Computed values

r2SCAN predicts that the (101) surface plane of BeCdGe2Sb4 in I-4, tetragonal (remark: may be polar) has a surface energy per unit area of 0.6 J/m^2.
Boltzmann equation in r2SCAN, with Cs's mass set to 23 gives CsMgScS3 in Cmcm (temperature: 300, mass of: Cs, mass: 23.0) a Tr(κph)/3 at T = 300 K from the phonon Boltzmann equation at the r2SCAN level, with one atomic species assigned a different mass of 2.81 W/(m K), a lattice thermal conductivity along the most conductive direction at 300 K (BTE, r2SCAN, atomic mass of one element changed) of 4.20 W/(m K), a smallest principal component of the lattice thermal conductivity tensor at 300 K from the Boltzmann transport equation with r²SCAN and a modified mass for one element of 0.89 W/(m K), a r2SCAN-BTE phonon thermal conductivity anisotropy factor (highest/lowest direction) at 300 K after changing the atomic mass of one element of 4.72, an isotopically pure average lattice thermal conductivity at 300 K (r2SCAN, BTE, one element's mass changed) of 2.84 W/(m K) and a mean fractional linewidth ⟨Γ/ω⟩ at T = 300 K from the phonon BTE (r2SCAN, one element assigned a different mass) of 2.50 %.
r2SCAN+U predicts that Fe3PaO8 in Cmmm, orthorhombic (remark: without LO-TO splitting) has a maximum zone-center phonon frequency (no LO-TO splitting) of 713 1/cm.
r2SCAN+rVV10 gives InSn2Sb in I-42d a net magnetic moment μ of 0.0 Bohr magnetons per atom.
r2SCAN gives Al3O3(PO4) in R3m, rhombohedral a r2SCAN electronic dielectric constant of 2.77.
r2SCAN+rVV10 predicts that Mg2Ti3O8 in P31c has a bulk elastic modulus of 135 GPa.
r2SCAN+rVV10 gives CdIn4Sb4Se in R3m, rhombohedral a phonon MFP at 50% of cumulative κL at 300 K from the Boltzmann transport equation with r2SCAN of 156.4 nm and a fractional four-phonon contribution to the inverse lifetime of heat-carrying phonons at 300 K from Boltzmann transport theory at the r2SCAN level of 24.0 %.
r2SCAN+rVV10 predicts that LiSr3In in Cmcm, orthorhombic has a bulk elastic modulus of 20 GPa.
r2SCAN gives V6GeSi in Pm-3 a rigidity modulus of 84 GPa and a Young modulus of 222 GPa.
r2SCAN gives Nd6TbSe8 in Fm-3m, cubic (remark: 4f moments left out) a net magnetic moment μ of 0.0 Bohr magnetons per atom.
r2SCAN predicts that V4SiC2 in Cmcm, orthorhombic has a bulk elastic modulus of 242 GPa.
r2SCAN gives pyrochlore Y2Hf2O7 in Fd-3m a theoretical density of 7.51 g/cm³, an energy relative to competing phases of 34 meV/atom and a cohesive energy per atom of 7.55 eV atom⁻¹.